First-principles data

At the HSE06 hybrid DFT level, the neutral point defect Ga_Al in Ga2Al in P4/mmm (54-atom supercell, Ga-rich conditions) (remark: doubtful: it includes the strain energy of another functional's geometry) shows a defect formation energy of 0.38 eV.

At the r2SCAN meta-GGA level, the neutral point defect V_Ni (site 2 of 2) in FePdNi6 in P-6m2 (24-atom supercell, referenced to the pure elements) (remark: doubtful: it includes the strain energy of another functional's geometry) shows a defect formation energy of 1.25 eV.

According to DFT (PBEsol), the neutral point defect V_Al (site 1 of 7) in Al7P4As3 in Cm (42-atom supercell, referenced to the pure elements) (remark: doubtful) has a defect formation energy of 4.66 eV.

At the rVV10 level, the neutral point defect V_Pt (site 4 of 4) in ordered PtS0.75Te1.25 in P3m1 (36-atom supercell, referenced to the pure elements) shows a defect formation energy of 2.73 eV.

According to DFT (PBEsol), the neutral point defect V_Sc (site 1 of 2) in Sc4InBiN2 in P-6m2 (32-atom supercell, referenced to the pure elements) (remark: doubtful) has a defect formation energy of 2.67 eV.

At the optB88-vdW level, the neutral point defect Te_i in TaMo3Se4Te4 in P1 (24-atom supercell, referenced to the pure elements) (remark: doubtful: it includes the strain energy of another functional's geometry) shows a defect formation energy of 3.22 eV.

At the MACE-MPA-0 (machine-learned potential) level, the neutral point defect Zn_Ag (next to 9 Ag and 3 Au) in Au3Ag7Zn in P3 (33-atom supercell, referenced to the pure elements) shows a defect formation energy of -0.27 eV.

At the MACE-MPA-0+D3(BJ) (machine-learned potential) level, a neutral Ga vacancy (site 8 of 8) in Ga8Te3Se3S2 in Cm (32-atom cell, from the pure elements) shows a defect formation energy of 2.09 eV.

At the r2SCAN meta-GGA level, the neutral point defect Ge_Co in Fe6CoGe in R-3m (32-atom supercell, referenced to the pure elements) shows a defect formation energy of 0.74 eV.

According to HSE06 hybrid DFT, the neutral point defect V_Fe (next to 2 Co, 2 Fe, 6 Ni and 2 Pt) in Fe3CoPtNi3 in Fmmm (32-atom supercell, referenced to the pure elements) (remark: doubtful: it includes the strain energy of another functional's geometry) has a defect formation energy of 1.50 eV.

At the PET-OMat-S+D3(BJ) (machine-learned potential) level, the neutral point defect V_P (site 1 of 2) in ordered GaP0.5As0.5 in Pmc21 (32-atom supercell, referenced to the pure elements) shows a defect formation energy of 3.00 eV.

At the OFR2 level, the neutral point defect Xe_i in Ag2Al3 in R-3m (35-atom supercell, Al-rich conditions) (remark: doubtful: it includes the strain energy of another functional's geometry) shows a defect formation energy of 7.76 eV.

At the r2SCAN meta-GGA level, a neutral Si vacancy (site 5 of 6) in Ir3Ni5Si8 in Cm (32-atom cell, from the pure elements) shows a defect formation energy of 2.62 eV.

At the BEEF-vdW level, the neutral point defect V_S (site 1 of 3) in a sheet of ordered HfS1.5Te0.5 (36-atom supercell, referenced to the pure elements) (remark: doubtful: it includes the strain energy of another functional's geometry) shows a defect formation energy of 3.73 eV.

At the optB88-vdW level, the neutral point defect V_Sn in Sr2SbSnAs in P-1 (30-atom supercell, referenced to the pure elements) (remark: doubtful: it includes the strain energy of another functional's geometry) shows a defect formation energy of 1.31 eV.

At the DFT (PBEsol) level, a neutral P vacancy (site 3 of 5) in In6P5Sb in P3m1 (36-atom cell, from the pure elements) shows a defect formation energy of 2.04 eV.

According to HSE06+D3(BJ), the neutral point defect V_S in WSSe in Pnnm (24-atom supercell, referenced to the pure elements) (remark: doubtful: it includes the strain energy of another functional's geometry) has a defect formation energy of 4.23 eV.

At the PET-MAD-S 1.6 (machine-learned potential) level, the neutral point defect Ga_Ta (3-fold site) in Ta5GaB2 in Fmmm (32-atom supercell, referenced to the pure elements) shows a defect formation energy of 2.14 eV.

At the PET-OMat-S (machine-learned potential) level, the neutral point defect V_Pt (next to 4 Ga and 8 Pt) in TaPt6Ga in P4/mmm (32-atom supercell, referenced to the pure elements) shows a defect formation energy of 1.23 eV.

At the r2SCAN meta-GGA level, the neutral point defect V_Zr (site 4 of 4) in ordered Zr0.625Ti0.375N in Cmm2 (32-atom supercell, referenced to the pure elements) shows a defect formation energy of 2.67 eV.

According to DFT (PBEsol), the neutral point defect V_Cr (site 2 of 2) in ZnCr2SnO6 in R3 (40-atom supercell, referenced to the pure elements) has a defect formation energy of 3.99 eV.

At the DFT-LDA level, a neutral Au vacancy (next to 3 As) in Sr2Au2PAs in P-6m2 (24-atom cell, from the pure elements) (remark: doubtful: it includes the strain energy of another functional's geometry) shows a defect formation energy of 0.79 eV.

At the BEEF-vdW level, the neutral point defect Bi_Sr in Sr2Bi2O2Te3 in C2/m (27-atom supercell, referenced to the pure elements) (remark: doubtful: it includes the strain energy of another functional's geometry) shows a defect formation energy of 4.58 eV.

At the r2SCAN+D3(BJ)-ATM level, the neutral point defect V_Pt (site 5 of 5) in Pt5S5Se4Te in P3m1 (45-atom supercell, referenced to the pure elements) shows a defect formation energy of 3.69 eV.

According to DFT (PBEsol), the neutral point defect Rb_Cs in CsRbY2Se4 in P-6m2 (32-atom supercell, referenced to the pure elements) has a defect formation energy of 0.07 eV.

According to DFT (PBEsol), the neutral point defect In_Ir (14-fold site) in Ir3RhIn4 in I4/mmm (32-atom supercell, referenced to the pure elements) has a defect formation energy of 1.62 eV.

At the vdW-DF-cx level, the neutral point defect V_Ba (4-fold site) in Ba5SbP2 in Fmmm (32-atom supercell, referenced to the pure elements) (remark: doubtful: it includes the strain energy of another functional's geometry) shows a defect formation energy of 1.49 eV.

According to r2SCAN meta-GGA, the neutral point defect Cr_Mo in Hf2Mo3Cr in R-3m (24-atom supercell, referenced to the pure elements) has a defect formation energy of 0.51 eV.

At the HSE06 hybrid DFT level, the neutral point defect V_Zr in Sc3ZrN4 in Cmmm (32-atom supercell, referenced to the pure elements) (remark: doubtful: it includes the strain energy of another functional's geometry) shows a defect formation energy of 5.20 eV.

According to PET-OMAD-S (machine-learned potential), the neutral point defect Sn_Pb (site 1 of 2) in Pb2CdSnS4 in Pmm2 (32-atom supercell, referenced to the pure elements) has a defect formation energy of 0.11 eV.

At the OFR2 level, the neutral point defect Sb_Ni (next to 8 Ni and 4 Sb) in Ni6InSb in P4/mmm (32-atom supercell, referenced to the pure elements) (remark: doubtful: it includes the strain energy of another functional's geometry) shows a defect formation energy of 2.81 eV.

At the MACE-MPA-0 (machine-learned potential) level, the neutral point defect V_Ni (12-fold site) in HfNi6Si4 in P-6m2 (33-atom supercell, referenced to the pure elements) shows a defect formation energy of 1.51 eV.